{"formula": "ordered NbSe0.5S0.5", "sg": "Pmm2", "case": "(3,3) superlattice", "xc": "PBEsol", "volume [Å³/atom]": 16.2}